Calculated properties

1. bare MgO(100), one impact of a neutral 25 eV H atom, incident along the normal, on a line that passes 1.09 Å from O at the top and 1.11 Å from Mg at the top, slab at 0 K: r²SCAN molecular dynamics (remark: the slab is thin for this impact; one trajectory, not a mean) kinetic energy of the atoms remaining in or on the target in the last MD frame (97 fs) 2.05 eV, change in potential energy ΔU at the end of the trajectory, t = 97 fs 2.42 eV, time-integrated power lost through damping to the surrounding solid at the end of the 97 fs trajectory 0.50 eV
2. isolated Au adatom on Cu(111) under 3% biaxial compressive strain: transition-state theory on r²SCAN+rVV10 (remark: not checked against measurements; only a scale, as the barrier is under 3 kT) surface-diffusion hop rate per path, lowest-barrier direction, 25 °C 2.3e+11 s⁻¹, surface-diffusion hop rate per path, lowest-barrier direction, 100 °C 3.2e+11 s⁻¹, surface-diffusion hop rate per path, lowest-barrier direction, 250 °C 4.5e+11 s⁻¹, surface-diffusion hop rate per path, lowest-barrier direction, 400 °C 5.5e+11 s⁻¹
3. OH-terminated α-cristobalite SiO2(101) bearing 4.9 single Si–OH groups per square nanometer, C atom (bonded to 3 H and C; one of 4 alike) of intact adsorbed Ti(OEt)4, adsorbed at an areal density of 0.61/nm²: HSE06 ΔSCF on r²SCAN+rVV10 geometries (remark: not checked against measurements) core-level C 1s binding-energy shift (relative to C bonded to 3 H and C in gaseous Ti(OEt)4) -0.37 eV
4. NiAl (space group Pm-3m), suspended (110)-oriented film, 5.06 nm in thickness,, number of atomic layers N = 25: RPBE on rescaled r²SCAN geometries density of states at the Fermi level 0.437 states/(eV atom)
5. bimolecular oxidative-addition reaction between CoH(PF3)3(g) and CH3CH2I(g) producing CoH(C2H5)I(PF3)3(g): transition-state theory with Eckart tunneling on ωB97M-V//ωB97X-D3(BJ) (remark: this method missed its lab check on rates; may be far slower at low pressure; backside and radical paths weren't searched) decadic logarithm of the fraction of reactive collisions in the infinite-pressure limit at 100 °C -13.1, decadic logarithm of the fraction of reactive collisions in the infinite-pressure limit at 200 °C -11.7, decadic logarithm of the fraction of reactive collisions in the infinite-pressure limit at 300 °C -10.7, decadic logarithm of the fraction of reactive collisions in the infinite-pressure limit at 400 °C -10.1
6. (-111)-oriented monoclinic HfO2 with a hydroxylated surface holding 2.3 terminal OH, 2.3 bridged OH and 2.3 H2O per square nanometre, surface Hf atom (bonded to 6 O, and to N of the adsorbate; 1.9 Å below the adsorbate-free surface's top heavy atom) beside intact adsorbed pyridine, adsorbed at an areal density of 0.76/nm²: PBEsol ΔSCF on r²SCAN+rVV10 geometries (remark: its lab check passed, but had no case like this; its calibration, in a metal, may not carry over; less sure for a transition metal in a compound) BE(Hf 4f7/2) relative to E_vac of the surface prior to adsorption (single-line experimental calibration) 20.71 eV
7. oxygen vacancy (V_O) in amorphous tin zinc oxide with Sn:Zn = 2:1, mean across sites: DFT-HSE06 (remark: a learned potential made the glass; probably too shallow; leaves out levels buried in the valence band, so may be too shallow; some of its traps are shallow in r2SCAN, and may ionise in a larger cell) ε_def − E_CBM (occupied Kohn-Sham level), q = 0 -0.97 eV
8. Si monovacancy near the interface between Si4O5N2 and Si(001), 0.6 Å into the Si from interface 2, at a site bonded to 2 O + 2 Si: TASK (remark: one site in one model; one charge is only metastable; a nearby site is lower; a lower state of another sort isn't counted; the defect moves or rebonds away from this site; includes a wider rearrangement of the stack; its rebonding leaves an atom further out short of a bond; the same calculation in HSE06 missed its lab check) (0/-1) charge transition level above the Si VBM 1.23 eV, (0/-2) charge transition level above the Si VBM 1.03 eV
9. an O vacancy near the interface of Hf0.5Zr0.5O2/SiO2 on Si(001), 0.1 Å into the amorphous Hf0.5Zr0.5O2 from interface 2, the first interface of SiO2 with Hf0.5Zr0.5O2: TASK (remark: one site in one model; shallow levels aren't counted; the defect moves or rebonds away from this site; includes a wider rearrangement of the stack; a lower state of another sort isn't counted; a lower structure may be missing) charge state of lowest formation energy with E_F at the silicon valence band edge 2 e, defect charge state with the Fermi level at the Si conduction band edge 0.00 e
10. c-BN, Fe_B, M_tot = 0 μ_B at q = +1, M_tot = 1 μ_B at q = 0, metastable state at q = 0: DFT-HSE06 (remark: a lower electronic state was found; such energies were too low in their lab check) classical (Franck-Condon) emission energy for radiative electron capture at charge +1 3.21 eV, vertical defect-to-conduction-band transition energy, initial charge 0 4.39 eV, vertical emission energy for recombination of a valence band hole with the defect in charge state 0 1.40 eV, vertical absorption energy for exciting a valence band electron to the defect at charge +1 2.58 eV
11. N2O(ads) → NO(ads) + N(ads) on Rh(111) at a PF3 precoverage of 3.0 nm⁻², cell cross-section 1.01 nm^2: harmonic transition-state theory on r²SCAN+rVV10//rev-vdW-DF2 (remark: the same calculation in rev-vdW-DF2 missed its lab check on clean surfaces' barriers; the saddle is mainly another motion than the bond's breaking; the slab's lower magnetic state isn't used) log10(k_f/s⁻¹) at 200 °C 10.5, log10(k_f/s⁻¹) at 300 °C 10.7, log10(k_f/s⁻¹) at 400 °C 10.9, log10 of the backward rate constant in site⁻¹ s⁻¹ at 300 °C and unit coverages -6.8, log10 of the reactive sticking probability at 300 °C, assuming no blocking by the layer -0.1
12. the reaction SiH2Cl2* → SiH2Cl* + Cl* on Si-terminated PtSi(011) (axes b < a < c) precovered with 17.7 Pt per nm², 1.58 nm² cell: harmonic transition-state theory on RPBE//rev-vdW-DF2 (remark: the path may rise further; only an estimate, as no saddle converged; further bonds break past the saddle) log10 of the reaction probability per incident gas molecule at 300 °C -7.1
13. F interstitial at the Σ3 (111)[1-10] symmetric tilt grain boundary in CsCl-type IrAl, one segregated atom for every 0.62 nm² of boundary: RPBE (remark: not checked against measurements) E_seg at the most stable site, relative to a bulk IrAl interstitial site (negative = bound) -3.50 eV
14. (111)-oriented bixbyite In2O3 with a bare surface, C atom (bonded to 2 H, O and C) of intact adsorbed EtOH, adsorbed at an areal density of 0.56/nm²: r²SCAN on r²SCAN+rVV10 geometries net Bader charge of the carbon atom in the ground state 0.50 e, Bader charge on C in the core-hole state, including the charge of the hole -0.58 e, extra electrons in the adsorbate's Bader volumes with the core hole relative to the ground state (overestimate of charge transfer) 0.15
15. Ni (space group Fm-3m), free-standing 0.99 nm diameter [110] nanowire, 18 atoms per repeat: r²SCAN on rescaled PBEsol geometries density of states at the Fermi level 0.896 states/(eV atom)
16. TiO2(001) (anatase, hydroxylated, terminal OH at 4.7 nm⁻²), Si atom (bonded to 2 N and 2 C) of intact adsorbed SiMe2(NMe2)2, adsorbed at an areal density of 0.78/nm²: HSE06 ΔSCF on r²SCAN+rVV10 geometries (remark: not checked against measurements; the real surface's full reconstruction is left out; at best metastable, as a reacted form is lower) Si 2p3/2 core-level shift (CLS) referenced to Si with 2 N and 2 C bonded neighbours in an isolated SiMe2(NMe2)2 molecule 0.22 eV
17. CH2OH* on C6H6-precovered Mo(321), 1.2 C6H6 nm⁻², cell cross-section 1.67 nm^2: r²SCAN+rVV10//rev-vdW-DF2 (remark: the same calculation in rev-vdW-DF2 missed its lab check on clean surfaces; the clean surface's cell may differ in width) coverage-induced change in adsorption energy from the clean surface (positive if weaker) 0.10 eV
18. post-reactive complex for RuO(CH3)2F2 + Al(CH3)3 → RuO(CH3)3F + Al(CH3)2F (ligand exchange, gas phase), multiplicity = 1: PBE0-D3(BJ)//ωB97X-D3(BJ) (remark: not checked against measurements) ΔH(298 K) relative to separated reactants -264.3 kJ/mol
19. normal Ga-O bond in the near-interface region of SiO2 on the polar faces of GaN, 0.0 Å into the GaN from interface 1, the Ga face, (0001), of GaN against SiO2, total charge 0, reaction: Ga-O + H2 → Ga-H + H-O: r²SCAN+rVV10 (remark: one path at one site in one model; an end point may not be fully relaxed; not checked against measurements) energy barrier from the initial state to the transition state 0.12 eV, back-reaction barrier, E_b,rev 0.94 eV, ΔE_rxn -0.82 eV
20. Si on C's site near the interface of nitrided SiO2 on the polar faces of 4H-SiC, 0.7 Å into the 4H-SiC from interface 1, the Si face, (0001), of 4H-SiC against nitrided SiO2, at a site bonded to 4 Si, Fermi level at the VBM of 4H-SiC, against Si and graphite: HISS (remark: one site in one model; includes a wider rearrangement of the stack; not checked against measurements) ΔH_f (q = +2) 1.43 eV, ΔH_f (q = +1) 1.65 eV, ΔH_f (q = 0) 3.44 eV
21. gaseous SiBrI3, name: bromotriiodosilane: binary-encounter-Bethe (BEB) theory on G0W0 levels//ωB97X-D3(BJ) (remark: not checked against measurements) electron ionization (EI) cross-section peak energy 54 eV
22. AlN(10-10) with each topmost Al capped by one OH and each topmost N by one H, etch step *NH + HI(g) → I (held as an anion, near the surface but with no covalent bond to it) + *NH-H (HI splitting its H-I bond), supercell cross-section 0.93 nm²: r²SCAN+rVV10 (remark: the surface is metastable, as it has a lower form) position of the slab's highest filled level prior to reaction, with the vacuum level set to zero -6.95 eV, LUMO level of the slab before the etch step (E_vac = 0) -1.85 eV
23. Ta3N5 in the amorphous state, reaction Ta-N + H2 → Ta-H + H-N of one molecule with one Ta-N bond, single 2.2 Å bond chosen for low E_TS, 6 N around the attacked Ta and 4 Ta around the leaving N, whose other bonds make 96°, 98° and 160° with this one: r²SCAN+rVV10 (remark: a learned potential made the glass; the attacked bond doesn't fully break) ZPE correction to the TS energy (relative to the gas-phase molecule and the empty glass) 0.12 eV
24. Mo substituting for Ti at the (131) twin boundary in C54 TiSi2, most stable site, one solute atom per 0.73 nm², with a the shortest axis and c the longest: DFT-r2SCAN shortest Mo-Si distance from the solute 2.54 Å, shortest Mo-Ti distance from the solute 3.16 Å, Bader charge on the Mo solute atom 0.23 e, Mo solute Voronoi volume 14.0 Å3
25. InF3(01-12), reaction In(OiPr)* + F* + iPrOH(g) → In(OiPr)2* + HF(g) at a top In atom (originally bonded to 6 F), 1.17 nm² cell: ωB97M-V//r²SCAN+rVV10 (remark: not checked against measurements; a state may be metastable) ΔE_rxn for the ligand-uptake step 0.21 eV
26. low-density a-InGaZnO4 model with ρ = 5.24 g·cm⁻³, O atom (of a hydroxyl; neighbours In at 2.20 Å (which has 6 O), In at 2.22 Å (6 O), In at 2.22 Å (6 O); H at 0.982 Å; 0.98 Å from the defect) at interstitial H (charge +1; as a hydroxyl; nearest metals Zn at 2.4 Å, Zn at 2.4 Å, In at 2.7 Å, In at 2.7 Å and In at 2.7 Å), 1 eV broadening, energies calibrated against the measured ZnO peak: r²SCAN with half a core hole (remark: not checked against measurements; a learned potential made the glass) oxygen K-edge photoabsorption cross section at peak 1 of 2 0.73 Mb, X-ray absorption cross-section σ at the 2nd of 2 O K-edge peaks 1.56 Mb
27. interstitial H near the interface of SiO2 on relaxed Si0.25Ge0.75(001), site 1.8 Å into the Si0.25Ge0.75 layer from interface 2, +1 charge state bonded to 1 Ge + 1 Si, -1 charge state bonded to 1 Si: DFT-HSE06 (remark: one site in one model) total spin magnetic moment (q = 0) 1 μ_B, minimum bond length at the H atom (H–Si bond), charge state 0 1.493 Å, intrinsic atomic orbital (IAO) partial charge of H in charge state 0 -0.12 e, Hirshfeld spin on the main spin-bearing atom, Ge, q = 0 0.42 μ_B
28. gas-phase ion-pair formation e⁻ + SeMePh → SePh⁻ + CH3⁺ + e⁻: PBE0-D3(BJ)//ωB97X-D3(BJ) (remark: not checked against measurements) reaction threshold energy from thermochemistry at 0 K 10.30 eV
29. the aqueous cleavage of the Si-H bond of SiH(GeH3)2-H (a cluster model of SiGe) by NH2O⁻, 3 further explicit waters, etchant at 1 mol/L, an alternative to the lowest path found, associative path: r²SCAN-D4/SMD//B3LYP-D4 (remark: this method missed its lab check; rough, as a constrained structure stands in for a saddle) activation free energy at 25 °C (largest rise from the reactants or any earlier minimum) 63.8 kJ/mol
30. a-InGaZnO (In:Ga:Zn = 1:4:1), O atom (neighbours Ga at 1.86 Å (which has 4 O), Ga at 1.89 Å (4 O), Ga at 2.06 Å (4 O); H at 2.28 Å; 2.28 Å from the defect) at interstitial H (charge -1; as H on metal; nearest metals Ga at 1.7 Å, Ga at 1.8 Å, Ga at 2.6 Å, Zn at 2.7 Å and In at 3.1 Å): DFT-r2SCAN (remark: not checked against measurements; a learned potential made the glass; usually not the lowest form at this charge; without the cell's charged background, about 0.2 eV higher per unit of positive charge; with the core hole its sign may differ) O 1s BE shift (initial state only) vs. mean O BE of the defect-free film -0.18 eV, O 1s binding energy shift without final-state effects, relative to the same atom in the absence of the defect -0.53 eV
31. gas-phase reaction between MoOCl4 and GeH2 yielding the insertion product MoO(GeH2Cl)Cl3: PBE0-D3(BJ)//ωB97X-D3(BJ) (remark: the same calculation in ωB97M-V missed its lab check on transition metals' reaction enthalpies) heat of reaction ΔH at 298 K -225.7 kJ/mol
32. the transition state of the gas-phase ligand exchange Cu(acac)2 + SiH(CH3)3 → CuH(acac) + Si(CH3)3(OC(CH3)(CHC(CH3)(O))), doublet path; acac: acetylacetonate: ωB97X-D3(BJ) distance between the Cu and O atoms of the bond being broken 1.99 Å, order of the breaking copper-oxygen bond from Mayer analysis 0.51, distance between the Si and H atoms of the bond being broken 1.67 Å, order of the breaking silicon-hydrogen bond from Mayer analysis 0.47, distance between the Cu and H atoms of the bond being made 1.61 Å, Cu–H Mayer bond order (forming bond) 0.47